Simulation summary

r²SCAN gives NdC6N9 [No. 63] a distance to the next valence band of 0.00 eV.